DFT results

When a neutral native O interstitial in α-PbO2-type GeO2 (simulation box of 24 atoms) is calculated with PBEsol, the largest shift of a host atom is 0.477 Å.
We ran PBEsol on a neutral interstitial O atom in gallium aluminum arsenide Ga2AlAs3 (Cm) (simulation box of 30 atoms) and found that its largest shift of a host atom is 0.477 Å.
When a neutral Ti interstitial in TiNbAlC (P-3m1) (32-atom cell) is calculated with r²SCAN, the largest shift of a host atom is 1.729 Å.
We ran PBE+D3(BJ) on a neutral interstitial H atom in tungsten molybdenum rhenium sulfide WMo2ReS8 (Pmm2) (simulation box of 24 atoms) and found that its largest shift of a host atom is 0.088 Å.
We ran PBE on a neutral interstitial H atom in TaSiAs (P4/nmm) (simulation box of 24 atoms) and found that its largest shift of a host atom is 0.117 Å.
We ran PBEsol on a neutral O vacancy (4-fold site) in lanthanum tantalum oxide LaTaO4 (C2/c) (simulation box of 24 atoms) and found that its largest shift of a host atom is 0.120 Å.
When a neutral native Ca interstitial in Sr-Ca-Pb compound SrCa6Pb (P4/mmm) (simulation box of 32 atoms) is calculated with PBEsol, the largest shift of a host atom is 0.882 Å.
When a neutral native Ni interstitial in 1T-NiTe2 (P-3m1) (simulation box of 27 atoms) is calculated with PBEsol, the largest shift of a host atom is 0.048 Å.
When a neutral interstitial H atom in titanium tin selenide TiSnSe4 (P-3m1) (simulation box of 24 atoms) is calculated with PBE+D3(BJ), the largest shift of a host atom is 0.162 Å.
We ran PBEsol on a neutral native C interstitial in Zr4CN3 (Pm-3m) (simulation box of 32 atoms) and found that its largest shift of a host atom is 1.391 Å.
When a neutral native Mg interstitial in wurtzite MgO (simulation box of 36 atoms) is calculated with PBEsol, the largest shift of a host atom is 0.788 Å.
When a neutral native Nb interstitial in niobium selenide Nb5Se4 (I4/m) (simulation box of 27 atoms) is calculated with PBEsol, the largest shift of a host atom is 0.265 Å.
We ran PBE on a neutral Pt vacancy (site 3 of 3) in platinum palladium silicide Pt3PdSi2 (C222) (simulation box of 24 atoms) and found that its largest shift of a host atom is 0.081 Å.
We ran PBEsol on a neutral O vacancy in Zn2SiO4-II (simulation box of 28 atoms) and found that its largest shift of a host atom is 0.342 Å.
When a neutral N vacancy in ordered In0.5Al0.5N (I-42d) (simulation box of 32 atoms) is calculated with PBE, the largest shift of a host atom is 0.226 Å.
We ran r²SCAN on a neutral native Mg interstitial in ordered MgTe0.25Se0.75 (P-43m) (simulation box of 32 atoms) and found that its largest shift of a host atom is 0.825 Å.